Simulation summary

| Formula | System | Method | Co-Si bond length (min) [Å] | Co-Si bond length (max) [Å] | Interatomic distance of the Co-Al bond (substrate to adsorbate) [Å] |
|---|---|---|---|---|---|
| bare CoSi2(111) slab whose topmost trilayer is Si–Co–Si | surface Co atom (bonded to 7 Si, and to Al of the adsorbate; 0.6 Å below the adsorbate-free surface's top heavy atom) beside intact adsorbed AlCl3, adsorbed at an areal density of 0.91/nm² | r2SCAN+rVV10 | 2.25 | 2.37 | 2.36 |